First-principles data

crystal; system; functional; remark; common logarithm of the net per-site reaction rate in s⁻¹ at 150 °C, competition from other reactions ignored; common logarithm of the net per-site reaction rate in s⁻¹ at 250 °C, competition from other reactions ignored; common logarithm of the net per-site reaction rate in s⁻¹ at 350 °C, competition from other reactions ignored; common logarithm of the net per-site reaction rate in s⁻¹ at 450 °C, competition from other reactions ignored
a-Si3N4 with 4.3 NH2/nm² and 4.3 NH/nm²; "reaction C6H5S* + H2 → PhSH + H* at a full inhibitor layer of benzenethiol (bound by PhSH + NH2* → C6H5S* + NH3; 3.4 per nm²), surface cell area 1.16 nm², p = 10 Pa"; transition-state theory on ωB97M-V//r2SCAN+rVV10; "r2SCAN+rVV10 missed its lab check on layers' densities and losses; its edge-sharing tetrahedra may be unusually reactive; one patch of a glass that a learned potential made; the loss may only thin the layer; the slab has a lower form"; -26.1; -20.6; -16.8; -14.1
methylated amorphous SiO2 with 2.8 × 10¹⁴ Si-CH3/cm² and 1.4 × 10¹⁴ OH/cm² (SiOCH model); reaction O-H* + SiH3(nBu) → O-SiH2(nBu)* + H2 (SiH3(nBu) = butylsilane), surface cell area 1.45 nm², p = 10 Pa; transition-state theory on r2SCAN+rVV10; "this method missed its lab check on sticking probabilities; one patch of a glass that a learned potential made; the slab may have a lower form"; -12.9; -10.7; -9.3; -8.2